* iron palladium antimonide (Fe5PdSb4) [No. 8]: DFT-r2SCAN theoretical density 8.10 g/cm3, decomposition energy (negative if stable) 254 meV per atom, cohesion energy 3.61 eV per atom, D(EF) 0.45 per eV per atom
* CO2 [No. 60]: DFT-r2SCAN theoretical density 1.61 g/cm3, decomposition energy (negative if stable) 12 meV per atom, cohesion energy 5.78 eV per atom [measured: CO2 (dry ice, Pa-3): density 1560 kg/m³]
* Sc-Nb-Fe-Zn compound Sc3Nb2Fe8Zn2 [No. 82]: DFT-r2SCAN theoretical density 6.85 g/cm3, decomposition energy (negative if stable) 93 meV per atom, cohesion energy 4.42 eV per atom, D(EF) 0.77 per eV per atom
* Ir3O20Ru2Si2Ti3 [No. 35], species: H2: r2SCAN+U exothermicity of the H2 uptake reaction 1.71 eV per molecule, first-step H2 uptake by mass 0.31 %
* copper gallium phosphide (Cu3Ga2P4) [No. 166]: r2SCAN+rVV10 formation energy -0.22 eV per atom
* gadolinium tungsten boride (GdWB4) [No. 191]: DFT-r2SCAN volume 10.2 Å^3/atom
* calcium nickel oxide (CaNiO2) [No. 227], couplings: orders-hse06, transition: Curie, tesla: 5: HSE06 fit to orders, Monte Carlo Curie temperature TC from exchange parameters fitted to HSE06 energies of magnetic configurations 28 K
* GeNaS4Sc [No. 62], gap: G0W0, wavelength: 589, thickness: 500: an independent-particle absorption spectrum (r2SCAN, shifted to G0W0's gap) calculated absorption onset relative to the band gap 0.49 eV, optical constant n at 589 nm 2.37, refractive-index anisotropy at 589 nm 0.095
* lanthanum scandium hafnium oxide (LaScHfO5) [No. 55]: DFT-r2SCAN volume 13.8 Å^3/atom
* strontium scandium phosphide (Sr3Sc2P4) [No. 15]: DFT-r2SCAN formation energy -1.41 eV per atom
* CuFe2S2Se2Tl [No. 3]: DFT-HSE06 calculated minimum direct band gap 1.89 eV, calculated energy gap including spin-orbit interaction 1.61 eV
* gadolinium zinc oxide (GdZn3O4) [No. 164]: DFT-r2SCAN formation energy -2.02 eV per atom
* O5P2 [No. 5]: DD-RSH-CAM calculated VBM–CBM gap 10.08 eV [measured: O5P2 (amorphous): optical gap 8.6 eV (UV absorption edge)]
* scandium boride (Sc3B) [No. 194]: DFT-r2SCAN volume 21.0 Å^3/atom
* W-Ni compound WNi [No. 141]: DFT-r2SCAN theoretical density 15.11 g/cm3, cohesion energy 6.08 eV per atom, D(EF) 0.956 per eV per atom
* O2SeZn3 [No. 189]: r2SCAN+rVV10 total magnetic moment per atom 0.00 μB per atom